crystal  symmetry  theory  c44 [GPa]  polycrystalline Poisson's ratio ν (Hill average)  polycrystalline longitudinal elastic wave velocity vl [km s⁻¹]  polycrystalline transverse sound velocity [km s⁻¹]  θD^el [K]
rhombohedral Ba2Au6ZnGa  R-3m, no. 166  PET-MAD-S 1.6 (machine-learned potential)  20.66  0.377  2.988  1.328  154.2